Compound; Space group; Theory; Result
Al2O3: the α-Al2O3(0001) surface with 2 F and 2 H added, structure e4a042; -; our DFT code (PBEsol); E − E_initial 1.46 eV
Al-doped 4H-SiC (N_Al = 10^20.1 cm⁻³, T_growth = 2200 °C, anion share = 1); -; our DFT code (r2SCAN); "log₁₀ of the free-hole density n_h in cm⁻³ 19.57; log10 dopant solubility [cm^-3] 20.65; dopant supersaturation -0.588 eV"
Sn in Al22Ga26N48 at −1% strain; -; HSE (32% exact exchange); excess energy over the unstrained binary constituents 27 meV per cation
WO2Cl2 (tungsten dioxydichloride); Cc; r2SCAN+rVV10; net magnetic moment μ 0.00 μB per atom
In2O3: In2O3 with 4 F added and 1 O removed, in charge state −1, structure d4b59b; -; our DFT code (PBEsol); E − E_initial -0.02 eV
Na2Zn2O3; P2_1/c; DFT-HSE06; computed lowest direct bandgap 2.72 eV
Lu5Rh3; P63/mcm; DFT-PBE; heat of formation -0.74 eV per atom
MoSe2 containing 10^20.7 Nb atoms/cm³, grown at 700 °C and anion richness 0.6 (0 = anion-poor, 1 = anion-rich); -; VASP (PBEsol with hybrid band edges); "log₁₀ of the free-hole density n_h in cm⁻³ 20.70; acceptor level above the valence band maximum 0.147 eV; log10 dopant solubility [cm^-3] 20.44; dopant supersaturation 0.196 eV"